Computed values

Calculations on Co3NiSi8 (Cmmm) (+2% uniaxial strain along [010], other dimensions held) with MACE-MPA-0 (machine-learned potential) yield a strain energy of 3.771 meV per atom and a uniaxial tensile stress (negative in compression) of 4.504 GPa.
Calculations on Zn6S2Se3Te (Cm) (uniaxially strained by -3.6% along [010], zero transverse strain) with PET-OMat-S (machine-learned potential) yield a strain energy of 10.02 meV per atom and a uniaxial tensile stress (negative in compression) of -3.950 GPa.
With SevenNet-0 (machine-learned potential), we obtain for molybdenum mononitride (P63/mmc) (uniaxial strain ∥ [11-20]: +0.8%) a strain energy of 0.463 meV per atom and a uniaxial tensile stress (negative in compression) of 1.782 GPa.
Calculations on CuGaCr4S8 (F-43m) (uniaxial strain ∥ [111]: -2%) with MACE-MPA-0 (machine-learned potential) yield a strain energy of 2.463 meV per atom and a uniaxial tensile stress (negative in compression) of -2.180 GPa.
With DFT (r2SCAN), we obtain for Sr3HfTiO7 (I4mm) (biaxial ε_∥ = +2.4%, (001) plane) a strain energy of 14.40 meV per atom and a mean biaxial stress (tension positive) of 6.801 GPa.
Calculations on Zn2SnGeO6 (R3) (biaxial ε_∥ = -1%, (0001) plane) with PET-OMAD-S (machine-learned potential) yield a strain energy of 2.565 meV per atom and a mean biaxial stress (tension positive) of -3.862 GPa.
Calculations on CoNi3Cu8 (Pm-3m) (-3.6% biaxial strain in (110), no Poisson relaxation) with DFT-PBE (remark: doubtful) yield a strain energy of 29.77 meV per atom.
Calculations on TiPdGe (P-62m) (-3% biaxial strain in (0001), no Poisson relaxation) with SevenNet-0 (machine-learned potential) yield a strain energy of 26.62 meV per atom and a mean biaxial stress (tension positive) of -9.591 GPa.